Compound, Space group, System, Method, Remark, Lowest Γ-point phonon frequency excluding acoustic modes (imaginary reported as negative) [cm^-1]
NaIrS2, R3m, -, PET-OMat-S (machine-learned potential), -, 99.88
HfIr2Cu, P4/mmm, -, optPBE-vdW, -, 106.1
Ba2NiCd, R3m, -, DFT (r2SCAN), -, 42.24
RuAgZnSn, F-43m, on the lattice of RuRhZnSn, hybrid DFT (HSE06), "doubtful: differences from other cells or methods may come from unequal k-meshes, smearings or other settings", 146.5
Ru2Ga3, I4/mmm, -, MACE-MPA-0 (machine-learned potential), -, 96.34
SnPbGe3Si3, Pm, +1.6% biaxial strain in the (001) plane, GAM, -, 49.60
Sc4NbTe4, C2/m, -, DFT-PBEsol, -, 59.99
CsK3S2, P-4m2, -, DFT (r2SCAN), -, 57.09
AgCu4Sn, F-43m, -, DFT (r2SCAN), -, 71.06
In2TeSe, Cm, +1% uniaxial strain along [010], rVV10, doubtful: it relaxed to a cell whose proportions differ from the given one's by over 8%, 47.57
CuNbO3, C2/m, +2% biaxial strain in the (001) plane, DFT (r2SCAN), -, 34.65
Hg7Se2Te5, R3m, -, DFT (r2SCAN), -, 12.86